Computed values

When a (110)-oriented surface of MgY2Sc (space group #99) (film thickness 12.4 Å) is calculated with SCAN+rVV10, the mean density of states in a window of roughly ±0.2 eV centred on E_F is 1.604 states/eV per atom. When In2Ga2P3As (space group #8) is calculated with r²SCAN, the average volume per atom is 23.6 Å^3/atom. When the point defect Se(I) (2-fold site) in Cs2CaI4 (space group #139) (1 out of 20) is calculated with r2SCAN+D3(BJ)-ATM (remark: doubtful: the cell's symmetry or starting geometry may have kept it from a lower structure), the calculated widest gap in the density of states around E_F is 3.235 eV and the calculated energy gap between occupied and unoccupied states is 0.000 eV. When FeCo6Ni2 (space group #12) is calculated with PBEsol, the E_f is 0.00 eV atom⁻¹.